Calculated properties

Q: What does harmonic transition-state theory on RPBE//rev-vdW-DF2 give for the reaction Si2Cl6* → 2 SiCl3* on Ni-terminated δ-Ni2Si(100) (axes b < a < c) precovered with 13.4 Si per nm² (1.05 nm² surface supercell) (remark: the surface itself rearranges; a lower path, on which other bonds change too, may exist; only an estimate, as no saddle converged)?
A: The log10 of the backward rate constant in s⁻¹ (300 °C, per site at unit coverages) is -12.6.

Task: estimate the PBEsol on HSE06 geometries result for Ti on Hf's site next to interstitial O in monoclinic HfO2 (P21/c) (charge +1, spin 1/2, about C1 symmetry, nucleus: O with 1 O at 1.36 Å, 1 Ti at 2.10 Å and 2 Hf at 2.35 to 2.37 Å, 1.36 Å from the atom with the most spin).
Answer: isotropic ¹⁷O hyperfine coupling a -11.4 MHz, axial ¹⁷O hyperfine coupling b (A∥ = a + 2b) -35.1 MHz, quadrupole coupling eQVzz/h of ¹⁷O -13.9 MHz and net spin on the atom (in its Voronoi cell) 0.195 electrons